Na2LaO6I in R-3 by TASK => me* 0.80 m0
Zr4CN3 in P2/m by PBEsol => atomic volume 12.0 Å³/atom
Bi2ScAlO6 in R3, +1.5% biaxial strain in (0001), no Poisson relaxation by PBEsol => calculated minimum direct energy gap 2.997 eV
H4NF-III by SevenNet-0 (machine-learned potential) => lowest optical-branch frequency at the BZ center (negative for an imaginary mode) 186.7 cm^-1
Ag6P2O6SeS in R3 by PBEsol => me* 0.34 m0
ScV2B6 in P6/mmm by PBEsol (remark: without LO-TO splitting) => maximum zone-center phonon frequency (no LO-TO splitting) 987 cm^-1
VW in Cmmm by PBEsol => electron-phonon resistivity at 300 K 7.3 micro-ohm cm
Y2CoGa3 in Cm by PBEsol => polycrystalline P-wave velocity 4.778 km s⁻¹, transverse sound velocity vt of the polycrystalline aggregate 2.606 km s⁻¹, Debye temperature ΘD from the average sound velocity 327.3 K
V2Te in P4/nmm, lattice parameters set to Ta2Te values by HSE06+D3(BJ) (remark: doubtful: a control may not isolate what it is meant to, or may not be quite as described; without LO-TO splitting) => maximum zone-center phonon frequency (no LO-TO splitting) 345 cm^-1
C2HgN2Se2 in P21/c by BEEF-vdW => calculated band-gap energy 2.13 eV
cubic boron nitride, shear strain of +0.75% between the [110] and [001] directions by SevenNet-l3i5 (machine-learned potential) => strain-induced change in total energy 0.361 meV/atom, shearing stress (τ) 2.614 GPa
Mg2Y2AgAu3 in I4mm by PET-MAD-S 1.6 (machine-learned potential) => atomic volume 20.7 Å³/atom